Calculated properties

compound  symmetry  functional  electronic density of states near the Fermi level (within about 0.2 eV) [states/eV per atom]
ScTaZnAs (scandium tantalum zinc arsenide)  Pmmn, orthorhombic  LDA  0.472
PbZnSeTe  Fmmm, orthorhombic  LDA  0.349